{"compound": "tetragonal Mg₄ZrAg₅(110) slab", "space_group": "P4/mmm, no. 123", "system": "9.0 Å film", "method": "r2SCAN", "average distance from each atom to its closest neighbor [angstrom]": 2.824, "vertical distance between the film's topmost and bottommost nuclei [angstrom]": 7.169, "shortest interatomic distance [angstrom]": 2.773}
{"compound": "monoclinic ordered Hf₀.₂₅Ti₂.₇₅N₄", "space_group": "Pm, no. 6", "method": "PBEsol", "remark": "doubtful: the cell and its end members may not have kept one structure", "excess enthalpy over a mechanical mixture of Pnma Hf₃N₄ and Pnma Ti₃N₄ [meV/atom]": 6.372}
{"compound": "Hf3ZrO8", "space_group": "I-42m", "method": "HSE06", "calculated largest spacing between adjacent energy levels near the Fermi level [eV]": 6.122, "calculated energy gap between occupied and unoccupied states [eV]": 6.122}
{"compound": "tetragonal ordered SrPd₂Ge₁.₅Si₀.₅", "space_group": "P4̄m2, no. 115", "system": "Cu incorporated on the Pd sublattice (site 3 of 3), 1 in 16", "method": "PBEsol", "ΔE_sub [eV]": 0.9}
{"compound": "tetragonal WMoRhAl₅", "space_group": "P4/mmm, no. 123", "system": "Si incorporated on the Al sublattice (next to 6 Al, 2 Mo, 2 Rh and 2 W), 1 in 20", "method": "HSE06", "remark": "doubtful: the cell isn't fully relaxed", "electronic DOS in a window of about ±0.4 eV centered on the Fermi energy [states/eV per atom]": 0.333}
{"compound": "monoclinic ordered WS₁.₄Se₀.₆", "space_group": "Cm, no. 8", "system": "free-standing 2D crystal, 1 layer", "method": "r2SCAN+D3(BJ)", "remark": "doubtful", "electron affinity (EA) [eV]": 3.7}
{"compound": "cubic Sc₂MnS₄", "space_group": "Fd3̄m, no. 227", "system": "neutral S vacancy, 28-atom cell, from the pure elements", "method": "r2SCAN", "remark": "not the ground state", "defect formation enthalpy ΔHf [eV]": 5.0}
{"compound": "tetragonal TaPd(110) slab", "space_group": "P4/nmm, no. 129", "system": "9.3 Å film", "method": "r2SCAN", "surface energy γ [J/m²]": 2.3}